Task: estimate the LAK with a full core hole on r2SCAN geometries result for an O atom (of a hydroxyl; neighbours Ga at 1.92 Å (which has 5 O), In at 2.21 Å (6 O), In at 2.52 Å (6 O); H at 0.969 Å; 0.97 Å from the defect) at interstitial H (charge +1; as a hydroxyl; nearest metals Ga at 2.4 Å, In at 2.6 Å, Ga at 2.9 Å, In at 3.0 Å and In at 3.2 Å) in amorphous In-Ga oxide (In:Ga = 1:1) (1 eV broadening, energy scale calibrated to ZnO's measured peak) (remark: not checked against measurements; a learned potential made the glass).
Answer: peak cross-section of the O K-edge absorption (1st of 2 peaks) 1.38 Mb and peak cross-section of the O K-edge absorption (2nd of 2 peaks) 0.90 Mb

Task: estimate the ωB97X-D3(BJ) result for gaseous Hf(OH)4 (name: tetrahydroxohafnium).
Answer: Hirshfeld charge on the Hf atom 0.88 e and Hirshfeld charge on each hydroxo ligand -0.22 e

Q: What does transition-state theory on optB88-vdW//r2SCAN+rVV10 give for the reaction BuSH → C4H9S* + H* (by C-H scission; BuSH = butanethiol) on clean (100) surface of TiC (cell footprint 1.21 nm², gas pressure set to 10 Pa) (remark: r2SCAN+rVV10 missed its lab check on sticking probabilities; the product can fall back, so it assumes a further step that takes 1 s; with estimated vibrations)?
A: The log10 of the net rate per site in s⁻¹, ignoring competing reactions (150 °C) is -15.4, the log10 of the net rate per site in s⁻¹, ignoring competing reactions (250 °C) is -15.1, the log10 of the net rate per site in s⁻¹, ignoring competing reactions (350 °C) is -14.9 and the log10 of the net rate per site in s⁻¹, ignoring competing reactions (450 °C) is -14.7.

Task: estimate the PBE0-D3(BJ)//ωB97X-D3(BJ) result for the gas-phase dissociative electron attachment e⁻ + WCp(NO) → W(NO) + Cp⁻ (remark: not checked against measurements; a ground state's spin is unsure).
Answer: thermochemical threshold energy at 0 K 2.44 eV

Q: What does r2SCAN + spin-orbit coupling give for BaCdGe [P63/mmc, #194] (DFT-r2SCAN optimised crystal structure) (remark: its Fermi surface is small, so slight doping could change this greatly)?
A: The mean Fermi velocity is 3.90 ×10⁵ m/s.

Q: What does LAK ΔSCF on r2SCAN geometries give for an O atom (of a hydroxyl; neighbours Ga at 1.84 Å (which has 4 O), In at 2.12 Å (5 O); H at 1.004 Å; 1.0 Å from the defect) at interstitial H (charge +1; as a hydroxyl; nearest metals Ga at 2.4 Å, In at 2.6 Å, Zn at 2.7 Å, Zn at 2.7 Å and Ga at 2.9 Å) in a-InGaZnO4 (cooling rate 3 K/ps) (remark: a learned potential made the glass; without the cell's charged background, about 0.2 eV higher per unit of positive charge)?
A: The core-level O 1s binding-energy shift (relative to its element's mean in the defect-free film) is 1.48 eV.

Q: What does r2SCAN ΔSCF on r2SCAN+rVV10 geometries give for a surface Ru atom (bonded to 6 Al and 4 Ru, and to Ga of the adsorbate; level with the adsorbate-free surface's top heavy atom) beside reacted GaCl3 (split into ClGa (on Ru) and 2 × Cl (on Al and Ru)) on bare RuAl (110) substrate (coverage 1.00 × 10¹⁴ cm⁻²) (remark: its lab check passed, but had no case like this; other products may be lower)?
A: The core-level Ru 3d5/2 binding-energy shift (relative to the substrate's own line) is 0.01 eV, the initial-state part of the Ru 3d5/2 shift (relative to the substrate's own line) is 0.03 eV and the final-state (screening) part of the Ru 3d5/2 shift (relative to the substrate's own line) is -0.02 eV.

Task: estimate the hybrid DFT (HSE06) result for O interstitial defect in amorphous Ga2O3 (site that at defect charge 0 hosts a peroxo group, with two O–Ga bonds of 1.93 and 2.05 Å from one O and two of 1.85 and 2.02 Å from the other) (remark: a learned potential made the glass; not checked against measurements, and a related check on crystals missed; the RPA puts such levels lower in energy; one site in one model).
Answer: transition level below conduction band (0/-2) 1.82 eV

Task: estimate the scalar-relativistic Hartree-Fock result for an isolated system of one neutral sulfur atom and one neutral titanium atom (lowest state found, impact parameter b = 0, vs. Ecm) (remark: not checked against measurements).
Answer: distance of closest approach (at 1000 eV) 0.4577 Å and distance of closest approach (at 3000 eV) 0.299 Å

Task: estimate the DFT (r2SCAN) result for the Se_N defect in β-Si3N4 [P63/m, #176] (3-fold Si-coordinated N site, mean distance 1.73 Å, total magnetic moment 1 μB for q = +2 and 0 μB for q = +1, metastable configuration for q = +1) (remark: one charge would lose its carrier to a band; such energies were too low in their lab check).
Answer: vertical emission energy if radiative (electron capture at charge +2) 4.40 eV and vertical photoionization energy (hole release from charge +2) 0.59 eV

Q: What does PBE0-D3(BJ)//ωB97X-D3(BJ) give for the gas-phase dissociative electron attachment e⁻ + Si(NMe2)3(OMe) → Si(NMe2)3 + OCH3⁻ (remark: not checked against measurements)?
A: The thermochemical threshold energy at 0 K is 3.49 eV.

Task: estimate the PBE0-D3(BJ)/SMD//B3LYP-D4 result for the aqueous reaction in which water splits the Si-O bond of SiF3-OPO(OH)2 (a molecular model of phosphosilicate glass) (3 additional explicit water molecules, pure water, associative mechanism) (remark: this method missed its lab check; the change with temperature is unreliable).
Answer: log10 of the Eyring rate per bond in s⁻¹ (80 °C, in pure water) 9.8 and log10 of the Eyring rate per bond in s⁻¹ (160 °C, in pure water) 10.4

Task: estimate the r2SCAN-D4//PBE0-D3(BJ) result for the gas-phase reaction CH3N(CH3)CH2CH2NCH2 → CH3N(CH2)CH3 + CH2NCH2 (remark: not checked against measurements).
Answer: reaction enthalpy at 298 K 240.2 kJ/mol

Q: What does transition-state theory on HSE06-D3(BJ)//r2SCAN+rVV10 give for the reaction Mo(cht)(CO)3 → Mo(cht)(CO)2* + CO (Mo(cht)(CO)3 = tricarbonyl(cycloheptatriene)molybdenum) at a full inhibitor layer of (dimethylamino)trimethylsilane (bound by SiMe3(NMe2) + H* → SiC3H9* + C2H7N; 2.8 per nm²), less one molecule per cell, on amorphous SiO2 with 4.1 OH/nm² (cell footprint 1.45 nm², gas pressure set to 10 Pa) (remark: not checked against measurements; one patch of a glass that a learned potential made; the slab has a lower form; with estimated vibrations)?
A: The log10 of the rate constant of desorption of the gaseous product in s⁻¹ (250 °C) is 13.0.

Task: estimate the ωB97X-D3(BJ) result for gaseous GeF4(NCMe)⁻ (doublet, in loosely held pieces, anion of: (acetonitrile)tetrafluorogermanium).
Answer: zero-point energy 1.477 eV

Task: estimate the HSE06 (partly with r2SCAN force constants) + T-matrix and Boltzmann transport result for the Sb_B defect in cubic BAs [F-43m, #216] (zero net charge) (remark: the same calculation in r2SCAN missed its lab check; rough, as its electronic state depends on the k-points; rough, as an atom is too loosely held to be harmonic; the force constants are rough).
Answer: lattice thermal conductivity at 300 K (1e17 defects/cm³) 1580 W/(m K), lattice thermal conductivity at 300 K (1e18 defects/cm³) 1260 W/(m K), lattice thermal conductivity at 300 K (1e19 defects/cm³) 474 W/(m K) and lattice thermal conductivity at 300 K (1e20 defects/cm³) 91.4 W/(m K)

Task: estimate the DFT (r2SCAN) result for sodium interstitial in amorphous Y2O3 (defect charge +1, ensemble average over cells) (remark: not checked against measurements; a learned potential made the glass).
Answer: barrier to migrate 10 Å from its lowest site 2.59 eV

Q: What does HSE06+rVV10 on r2SCAN+rVV10 geometries give for single Li atom on freestanding 1H-WS2 monolayer with an S divacancy formed by removing the top and bottom S atoms of one column (adsorption configuration, supercell of 79 atoms excluding the adatom)?
A: The highest filled level relative to the vacuum (on the atom's side) is -4.93 eV and the lowest empty level relative to the vacuum (on the atom's side) is -4.00 eV.

Q: What does r2SCAN+rVV10 give for wurtzite AlN alloyed with In at 16.7% of cation sites, where In-containing and In-free basal cation planes alternate (fully relaxed Al40In8N48 supercell, single-domain)?
A: The clamped-ion piezoelectric constant e33 is -0.52 C/m², the internal-strain part of the piezoelectric constant e33 is 1.84 C/m² and the clamped-ion elastic constant C33 is 454 GPa.

Task: estimate the PBE0-D3(BJ)/SMD//B3LYP-D4 result for HF-induced splitting of Ge(OH)2F-OGe(OH)3 (GeO2 model cluster) at its Ge–O bond under aqueous conditions (3 additional explicit H₂O, etchant at 1 mol L⁻¹, alternative pathway (associative) rather than the lowest found) (remark: this method missed its lab check).
Answer: Gibbs energy barrier at 25 °C (largest rise from the reactants or any minimum reached first) 25.9 kJ/mol

Q: What does CCSD(T)//ωB97X-D3(BJ) give for the gas-phase addition RuO4 + H2 → RuH(O)3(OH) (remark: not checked against measurements; its basis overbinds saddles with such heavy atoms, so the barrier is probably too low)?
A: The activation enthalpy at 298 K (from separated reactants, singlet path) is 229.8 kJ/mol.

Q: What does harmonic transition-state theory on optB88-vdW//rev-vdW-DF2 give for the reaction Ti(NH3)CpCl2* → Ti(NH2)CpCl2* + H* on N/Ti-terminated TiN(100) (remark: the same calculation in rev-vdW-DF2 missed its lab check on barriers)?
A: The log10 of the forward rate constant in s⁻¹ (200 °C) is 3.8, the log10 of the forward rate constant in s⁻¹ (300 °C) is 5.2, the log10 of the forward rate constant in s⁻¹ (400 °C) is 6.2 and the log10 of the backward rate constant in s⁻¹ (300 °C, per site at unit coverages) is -0.7.

Q: What does r2SCAN+rVV10 give for zirconium-doped HfO2 in the polar Pca2_1 phase, Zr on 25% of cation sites (fully relaxed, single Hf24Zr8O64 SQS)?
A: The density is 9.410 g/cm³ and the effective polar phonon frequency is 311 cm-1.

Task: estimate the scalar-relativistic r2SCAN result for an isolated system of one neutral magnesium atom and one neutral indium atom (lowest unrestricted SCF solution located).
Answer: expectation value of S² (0.2 Å apart) 0.75, expectation value of S² (0.25 Å apart) 0.75, expectation value of S² (0.3 Å apart) 0.75, expectation value of S² (0.35 Å apart) 0.75, expectation value of S² (0.4 Å apart) 0.76 and expectation value of S² (0.45 Å apart) 0.76

Q: What does DFT (r2SCAN) give for an O atom (bonded to 2 In and 1 Zn; to 3 In and 1 Zn without the defect; 3.82 Å from the defect) at interstitial H (charge +1; as a hydroxyl; nearest metals Zn at 2.5 Å, In at 2.7 Å, In at 2.7 Å, In at 2.7 Å and Zn at 2.9 Å) in amorphous mixed oxide of indium, gallium and zinc in the atomic proportions 2:1:3 (remark: not checked against measurements; a learned potential made the glass; includes a lasting rearrangement of the glass; without the cell's charged background, about 0.2 eV higher per unit of positive charge; with the core hole its sign may differ)?
A: The initial-state O 1s binding-energy shift (relative to its element's mean in the defect-free film) is -0.42 eV and the initial-state O 1s binding-energy shift (relative to the same atom without the defect) is -0.25 eV.

Task: estimate the PBE0-D3(BJ)//ωB97X-D3(BJ) result for the electron-induced dipolar dissociation of gaseous N2H into NH⁻ and N⁺ (parent molecule: diazenyl radical) (remark: not checked against measurements; the neutral has a lower form).
Answer: thermochemical threshold energy at 0 K 20.50 eV

Task: estimate the transition-state theory on rev-vdW-DF2//r2SCAN+rVV10 result for the reaction OH* + AcOH → OAc* + H2O (AcOH = acetic acid) on amorphous WO3 with 4.1 OH/nm² (model of the native oxide on W) (cell footprint 1.46 nm², gas pressure set to 10 Pa) (remark: this method missed its lab check on sticking probabilities; from a constrained structure, not a true saddle; one patch of a glass that a learned potential made; with estimated vibrations).
Answer: Arrhenius activation energy of the reaction from the adsorbed state (250 °C) 1.14 eV, log10 of the rate constant of the reaction from the adsorbed state in s⁻¹ (250 °C) 3.1 and log10 of the reaction probability per collision (250 °C) -5.5

Q: What does RPBE//rev-vdW-DF2 give for the SiClCH3* ⟶ SiCH3* + Cl* dissociation on the mixed Ru/Si-terminated (110) facet of RuSi (CsCl type) (remark: the top lies below the separated reactants or products)?
A: The activation barrier from the adsorbed reactant is 0.57 eV.

Task: estimate the RPBE//rev-vdW-DF2 result for the elementary step Al(CH3)2* + * → Al(CH3)* + CH3* on Al-terminated Al3Ti(110) (remark: no saddle, as the path falls straight to the products).
Answer: energy of the proposed path's top above the adsorbed reactant 0.04 eV

Q: What does HSE06 (partly with r2SCAN force constants) + T-matrix give for the Mo_C defect in C [Fd-3m, #227] (defect charge -1, spin magnetic moment 1 μB) (remark: not checked against measurements; leaves out scattering by the defect's spin or reorientation; rough, as its electronic state depends on the k-points; the force constants are rough)?
A: The resonant phonon-scattering frequency is 5.4 THz.

Q: What does rev-vdW-DF2 give for transfer of PF2 from adsorbed Ru(PF2) to the Ru(0001) surface, leaving a Ru adatom (remark: this method missed its lab check; the saddle has no imaginary mode on a rigid slab)?
A: The activation barrier from the adsorbed reactant is 0.43 eV.

Task: estimate the r2SCAN-D4//ωB97X-D3(BJ) result for Te(OH)⁻ formation by electron attachment to gas-phase TeO(OH) with loss of a neutral oxygen atom (remark: not checked against measurements).
Answer: thermochemical threshold energy at 0 K 2.31 eV